DFT results

When the C-segregated Σ3(111) Cu GB (5-fold cell, interstitial site 1) is calculated with r2SCAN (CP2K, on a learned potential's structure, mesh ang: 28, transmission mesh ang: 130), the specific resistance γR is 0.407 fΩ m².
When the C-doped Ru (11-21) GB (interstitial site 2) is calculated with r2SCAN (our DFT code, on a learned potential's structure, transmission mesh ang: 130), the specific resistance γR is 0.647 fΩ m².
We ran LDA (CP2K, on a learned potential's structure) on a Σ3 twist (110) grain boundary in Cu with O in hole 1 and found that its specific resistance γR is 0.601 fΩ m².
We ran r2SCAN (our DFT code, on a learned potential's structure) on the Mo Σ5(310) grain boundary and found that its specific resistance γR is 0.641 fΩ m².
When the Cu Σ9(221) GB + S (interstitial, site 3) is calculated with r2SCAN (CP2K, on a learned potential's structure, transmission mesh ang: 130), the specific resistance γR is 0.77 fΩ m².
When the Ru (11-23) GB with S_i (site 1) + S_i (site 2) + Ru vacancy (loose site) + O_Ru (tight site) is calculated with r2SCAN (CP2K, on a learned potential's structure, mesh ang: 28, transmission mesh ang: 130), the specific resistance γR is 0.919 fΩ m².
When the O-doped Ru (10-12) GB (interstitial site 1) is calculated with LDA (CP2K, on a learned potential's structure), the specific resistance γR is 0.721 fΩ m².
We ran LDA (CP2K, on a learned potential's structure, f shell: True, transmission mesh ang: 130) on a Σ5(310) copper grain boundary with the atom at its most open site removed and found that its specific resistance γR is 0.342 fΩ m².
When a Ru (10-13) grain boundary with O at interstitial site 1 and substitutional N at the tight site is calculated with r2SCAN (CP2K, on a learned potential's structure, mesh ang: 28, transmission mesh ang: 130), the specific resistance γR is 0.588 fΩ m².
When a Σ5(310) grain boundary in Mo with C in hole 1 is calculated with r2SCAN (CP2K, on a learned potential's structure, transmission mesh ang: 130), the specific resistance γR is 1.653 fΩ m².
When the (11-22) grain boundary of ruthenium is calculated with r2SCAN (our DFT code, on a learned potential's structure), the specific resistance γR is 0.384 fΩ m².
We ran r2SCAN (our DFT code, on a learned potential's structure, cutoff ev: 600, lead ang: 30, mesh ang: 28, transmission mesh ang: 130) on a Ru (10-12) grain boundary with interstitial C at site 1 and substitutional O at the loose site and found that its specific resistance γR is 1.011 fΩ m².
We ran LDA (CP2K, on a learned potential's structure, mesh ang: 28, transmission mesh ang: 130) on a Σ11(332) grain boundary in Mo with O for its roomy atom and found that its specific resistance γR is 0.941 fΩ m².
When Ru (10-14) GB with O_i (site 1) + C_Ru (loose site) + S_Ru (tight site) is calculated with r2SCAN (our DFT code, on a learned potential's structure), the specific resistance γR is 0.913 fΩ m².
We ran r2SCAN (CP2K, on a learned potential's structure, mesh ang: 28, transmission mesh ang: 130) on a Σ11(113) grain boundary in Ir with P in hole 1 and B in hole 2 and B in hole 3, in a 2-fold cell and found that its specific resistance γR is 0.785 fΩ m².